## Hf3Ti2Se9Te (P3m1), neutral Hf vacancy (site 1 of 3), 45-atom cell, from the pure elements
rVV10 results
E_form: 6.42 eV

## Mg3Y3IrPt2 (P31m), neutral N interstitial, 27-atom cell, from the pure elements
DFT (r2SCAN) results
E_form: -1.36 eV

## Ca8Pt5Au (I-4), V(Pt)× defect (site 1 of 2), pure-element reservoirs, 28-atom supercell
hybrid DFT (HSE06) results
remark: doubtful: it includes the strain energy of another functional's geometry
E_form: 1.45 eV

## Pt3In4 (R-3m), In(Pt)× defect (next to 6 In and 2 Pt), 28-atom cell, In-rich growth conditions
rVV10 results
remark: doubtful: it includes the strain energy of another functional's geometry
E_form: 0.40 eV

## TiCoPdGa (I-4m2), neutral Ti-on-Pd antisite, 32-atom cell, from the pure elements
hybrid DFT (HSE06) results
remark: doubtful: it includes the strain energy of another functional's geometry
E_form: 1.72 eV

## Zr3Nb3C2N4 (P4mm), V(Zr)× defect (site 3 of 3), pure-element reservoirs, 48-atom supercell
DFT (PBEsol) results
E_form: 4.06 eV

## Mg2YSi2 (P4/mmm), Si(Mg)× defect (site 2 of 2), pure-element reservoirs, 30-atom supercell
PET-MAD-S 1.6 (machine-learned potential) results
E_form: 1.00 eV

## Ga4N2PSb (Pmm2), neutral Ga-on-Sb antisite, 32-atom cell, from the pure elements
hybrid DFT (HSE06) results
remark: doubtful: it includes the strain energy of another functional's geometry
E_form: -1.17 eV

## Mg2IrAl3 (P63/mmc), Ir(Al)× defect, pure-element reservoirs, 36-atom supercell
hybrid DFT (HSE06) results
remark: doubtful: it includes the strain energy of another functional's geometry
E_form: -1.03 eV

## K2PdS2 (Cmc21), Pd(i)× defect, pure-element reservoirs, 30-atom supercell
DFT (r2SCAN) results
E_form: 1.17 eV

## Zn6S2Se3Te (P-4m2), Te(Se)× defect (site 1 of 2), pure-element reservoirs, 24-atom supercell
DFT (PBEsol) results
E_form: 0.71 eV

## HfPtS4 (P-3m1), S(Pt)× defect, pure-element reservoirs, 24-atom supercell
rev-vdW-DF2 results
E_form: 2.34 eV

## Cd3SnTe4 (I-42m), Cd(Sn)× defect, pure-element reservoirs, 32-atom supercell
hybrid DFT (HSE06) results
remark: doubtful: it includes the strain energy of another functional's geometry
E_form: -1.36 eV

## Sc5CuS8 (F-43m), neutral Cu-on-S antisite (next to 4 Sc), 28-atom cell, from the pure elements
r²SCAN+D3(BJ)-ATM results
E_form: 5.86 eV

## Ta8Nb2C5 (P-1), V(Ta)× defect (site 2 of 4), pure-element reservoirs, 30-atom supercell
PET-MAD-S 1.6 (machine-learned potential) results
E_form: 4.95 eV

## RhPtGe (F-43m), Pt(Rh)× defect, pure-element reservoirs, 24-atom supercell
PET-OMat-S (machine-learned potential) results
E_form: 0.02 eV

## ZrTa4C5 (I4/mmm), neutral Zr vacancy, 50-atom cell, from the pure elements
DFT (PBEsol) results
E_form: 6.10 eV

## ZrCu5Al7 (C2), V(Cu)× defect (next to 7 Al and 3 Cu), pure-element reservoirs, 26-atom supercell
r²SCAN+SOC results
remark: doubtful: it includes the strain energy of another functional's geometry
E_form: 1.07 eV

## Ta2CSi (P63/mmc), neutral Ta interstitial, 32-atom cell, from the pure elements
DFT (r2SCAN) results
E_form: 2.65 eV

## Cr3Se8 (R-3), V(Cr)× defect, 33-atom cell, Se-rich growth conditions
DFT (r2SCAN) results
remark: doubtful: it includes the strain energy of another functional's geometry
E_form: 0.68 eV

## Zr2Cu2P3 (P-1), P(i)× defect, pure-element reservoirs, 28-atom supercell
MS-PBEl results
remark: doubtful: it includes the strain energy of another functional's geometry
E_form: 2.58 eV

## BaPtIn5 (P4/mmm), V(In)× defect (3-fold site), pure-element reservoirs, 28-atom supercell
PET-MAD-S 1.6 (machine-learned potential) results
E_form: 0.74 eV

## Ti2NbGe2 (P4/mbm), neutral Ti vacancy, 40-atom cell, from the pure elements
DFT (r2SCAN) results
E_form: 3.23 eV

## TiCo2NiSi2 (Pmn21), Ni(Ti)× defect, pure-element reservoirs, 24-atom supercell
DFT (LDA) results
remark: doubtful: it includes the strain energy of another functional's geometry
E_form: 1.29 eV

## Zr4TiNbN6 (P3m1), Nb(Zr)× defect (site 4 of 4), pure-element reservoirs, 48-atom supercell
r²SCAN+rVV10 results
remark: doubtful: it includes the strain energy of another functional's geometry
E_form: 1.42 eV

## MgTa2Pd9 (P4/mmm), N(i)× defect, pure-element reservoirs, 24-atom supercell
DFT (LDA) results
remark: doubtful: it includes the strain energy of another functional's geometry
E_form: 0.17 eV

## In6N5As (P31m), As(In)× defect (site 1 of 3), pure-element reservoirs, 36-atom supercell
PET-OMat-S (machine-learned potential) results
E_form: 1.92 eV

## Ca2Ru3O8 (C2/m), V(Ca)× defect, pure-element reservoirs, 26-atom supercell
DFT (PBEsol) results
E_form: 6.08 eV

## Sr2MgGa3Sn4 (P-4m2), Sr(Sn)× defect (site 2 of 3), pure-element reservoirs, 30-atom supercell
hybrid DFT (HSE06) results
remark: doubtful: it includes the strain energy of another functional's geometry
E_form: 0.17 eV

## HfNiGe (F-43m), neutral Ni vacancy, 24-atom cell, from the pure elements
SCAN+rVV10 results
remark: doubtful: it includes the strain energy of another functional's geometry
E_form: 2.25 eV

## Cs2ZnS2 (Ibam), neutral Cs vacancy, 30-atom cell, from the pure elements
DFT (PBEsol) results
E_form: 2.95 eV

## RhCo6Pt (P4/mmm), V(Co)× defect (next to 8 Co, 2 Pt and 2 Rh), pure-element reservoirs, 32-atom supercell
DFT (PBEsol) results
E_form: 1.78 eV